{"formula": "low-density amorphous structure of InGaZnO4 at 4.75 grams per cubic centimetre", "case": "O atom (bonded to 2 In and 1 Zn; 2.17 Å from the defect) at an O vacancy (charge +2; the missing O was bonded to 3 In and 1 Ga; nearest metals In at 2.0 Å, Ga at 2.2 Å, In at 2.4 Å, In at 2.8 Å and Zn at 3.5 Å)", "xc": "DFT (r2SCAN)", "remark": "such values missed their lab check; a learned potential made the glass", "quadrupole coupling C_Q of ¹⁷O [MHz]": 4.70, "field-gradient asymmetry η": 0.37}